Calculated properties

DFT (r2SCAN) gives an O atom (neighbours Zn at 2.02 Å (which has 5 O), In at 2.22 Å (6 O), In at 2.24 Å (6 O), In at 2.32 Å (6 O); 2.56 Å from the defect) at interstitial H (charge -1; as H on metal; nearest metals Ga at 1.6 Å, In at 2.5 Å, In at 2.8 Å, In at 3.1 Å and Ga at 3.2 Å) in InGaZnO₄ in the amorphous phase (remark: not checked against measurements; a learned potential made the glass; usually not the lowest form at this charge; without the cell's charged background, about 0.2 eV higher per unit of positive charge; with the core hole its sign may differ) an initial-state ΔBE(O 1s) vs. the O mean in the defect-free film of -0.40 eV and an O 1s binding energy shift without final-state effects, relative to the same atom in the absence of the defect of -0.59 eV.